Simulation summary

Formula  Symmetry  Case  Functional  Remark  Formation energy E_f [eV]
ordered Cd0.25Hg0.25Zn0.5Se  P1  neutral vacancy on the Se sublattice (next to 1 Hg and 3 Zn), 32-atom supercell, elemental reference states  GGA-PBEsol  -  2.03
BiInSc4N2  P-6m2  neutral vacancy on the Sc sublattice (site 1 of 2), 32-atom supercell, elemental reference states  HSE  doubtful: it includes the strain energy of another functional's geometry  2.09
In6Al2P5Sb3  Pm  neutral P vacancy (site 4 of 5), 32-atom cell, from the pure elements  SevenNet-0 (machine-learned potential)  -  1.51
InTlRb2O4  P2/m  neutral vacancy on the In sublattice, 32-atom supercell, elemental reference states  r²SCAN  -  8.97